DFT results

With PET-OMAD-S (machine-learned potential), we obtain for YSbS₃ (P2₁/m) a shear modulus (Hill average) of 30.96 GPa, a Young's modulus (Hill average) of 79.66 GPa, a Poisson's ratio (Hill average) of 0.286, a longitudinal speed of sound in a polycrystal of 4.754 km/s, a transverse speed of sound in a polycrystal of 2.602 km/s and an elastic Debye temperature of 306.9 K. Calculations on a substitutional silicon impurity at the gallium site (site 5 of 5) in InGa₅As₄Sb₂ (P3m1) (1/15 substitution) with PBEsol yield a calculated gap between filled and empty levels of 0.000 eV. With OFR2, we obtain for Sn substituting for Si in Hf3Si2 (P4/mbm) (1 in 12) a density of states within about 0.4 eV of the Fermi level of 0.657 states/eV per atom. With SCAN, we obtain for Pb₃Sn₂Se₂Te₃(100) surface (C2/m) (thickness t = 19.1 Å) an ionization potential of 4.37 eV. Calculations on BaSrCuGe(11-20) surface (R3m) (thickness t = 6.5 Å) with r2SCAN+rVV10 yield a work function of 2.67 eV. Calculations on the (110) surface of Hg2SSe (I-42d) (6.4 Å film) with TASK yield an ionization potential of 5.59 eV. With MACE-MPA-0 (machine-learned potential), we obtain for a substitutional rhodium impurity at the titanium site in TiAu₂ (I4/mmm) (1/9 substitution) a substitution energy of 1.57 eV. With r²SCAN, we obtain for Sb substituting for Ge (site 2 of 11) in Ge11Si5 (Cm) (4.55% Sb) a calculated widest gap near the Fermi level of 0.578 eV and a calculated gap between filled and empty levels of 0.000 eV. With HSE06, we obtain for a neutral vacant indium site (next to 6 As) in In₃PAs₂ (P-3m1) (24-atom supercell, referenced to the pure elements) (remark: doubtful: it includes the strain energy of another functional's geometry) a formation energy of 2.24 eV. With r2SCAN+SOC, we obtain for HfNbN₂(010) surface (Pbcm) (thickness t = 10.5 Å) a density of states within about 0.2 eV of the Fermi level of 0.329 states/eV per atom. Calculations on Y₄CN (Imma) with PBEsol yield an elastic Debye temperature of 352.4 K. With r²SCAN, we obtain for a neutral vacant palladium site in Bi₂Pd (Fm-3m) (palladium-rich, 24 atoms/cell) a formation energy of 1.15 eV. Calculations on the (10-10) surface of Sc6RuP2 (P-62m) (12.4 Å film) with r²SCAN yield a surface energy of 0.94 J/m². Calculations on the (110) surface of Hf5Ru4Ni (P4/mmm) (9.0 Å film) with LDA (remark: doubtful: it includes the strain energy of another functional's geometry) yield a surface energy of 2.42 J/m². With r²SCAN, we obtain for a neutral Cu vacancy in CoNiCuAl2 (P3m1) (30-atom cell) a mean outward shift of the defect site's first shell of neighbours of 0.001 Å and a largest shift of a host atom of 0.083 Å. Calculations on the (110) surface of In2PBi (I-42d) (4.5 Å film) with HSE06 yield a calculated band gap of 1.89 eV. With PBEsol, we obtain for the (001) surface of Sc5SbTe4 (I4/m) (8.7 Å film) a surface energy of 0.46 J/m². With MACE-MPA-0 (machine-learned potential), we obtain for ordered Sc₀.₅In₀.₅N (Pmma) a volume of 12.2 Å³ per atom. Calculations on Ti₃Ru (Fm-3m) with r²SCAN yield a lattice constant a of 6.314 Å. With HSE06, we obtain for Hf₆N₅(110) surface (C2/m) (thickness t = 13.7 Å) a density of states within about 0.2 eV of the Fermi level of 0.317 states/eV per atom. With r2SCAN+SOC, we obtain for Sr₉YAg₄Zn₂ (Cm) (pair in the middle configuration) a density of states within about 0.4 eV of the Fermi level of 0.828 states/eV per atom. Calculations on Mg₂Zn₅O₇ (Immm) with SevenNet-l3i5 (machine-learned potential) yield a formation energy of -1.70 eV per atom. Calculations on K₃OBr(100) surface (P4/mbm) (thickness t = 10.9 Å) with PBEsol yield a surface energy of 0.26 J/m². Calculations on Ti₃RhCo₄Ir₄ (P2/m) with r²SCAN (remark: doubtful: two programs disagree under PBEsol) yield a mean distance to the nearest neighbour of 2.598 Å, a lattice constant a of 5.305 Å, a lattice constant c of 8.417 Å and a mean distance from Co to its 12 nearest neighbours of 2.654 Å. Calculations on a substitutional carbon impurity at the nitrogen site (site 5 of 6) in GaAl₅N₆ (P3m1) (dopant: C, 5.56%) with HSE06 yield a calculated widest gap near the Fermi level of 3.894 eV, a calculated gap between filled and empty levels of 0.000 eV, a net spin moment of the cell of 1 μB and a largest spin moment on one atom of 0.312 μB. Calculations on In₂GaPSb₂(100) surface (I-4m2) (thickness t = 6.6 Å) with HISS yield a calculated band gap of 0.70 eV. With PBEsol, we obtain for a substitutional lead impurity at the rhodium site in ScZnRhO₄ (Imma) (1/4 substitution) a substitution energy of 0.71 eV. With HSE06, we obtain for the (110) surface of Nb2Rh3Zn (P4/mmm) (4.1 Å film) a calculated band gap of 0.00 eV. With PET-OMAD-S (machine-learned potential), we obtain for YSc₂In₂N₅ (I4/mmm) (remark: without LO-TO splitting) a highest zone-center phonon frequency of 599 cm⁻¹. Calculations on Sc₅GeTe₄(110) surface (I4/m) (thickness t = 12.9 Å) with HSE06 yield a density of states within about 0.2 eV of the Fermi level of 0.495 states/eV per atom. With MS0, we obtain for BaSnS₃(001) surface (Pnma) (thickness t = 7.3 Å) (remark: doubtful: it includes the strain energy of another functional's geometry) a surface energy of 0.59 J/m². Calculations on chalcopyrite ZnGeSb₂ with PBEsol yield a bulk modulus of 52 GPa.